Computed values

Formula  System  Functional  Closest bonding distance of adsorbate C to surface Ru [Å]  Largest Δr(C–C) upon adsorption [Å]  Maximum adsorption-induced C–H bond length change [Å]
C2H2 adsorbed on bare Ru(0001)  coverage 0.99 per nm², intact  r2SCAN+rVV10  2.14  0.225  0.032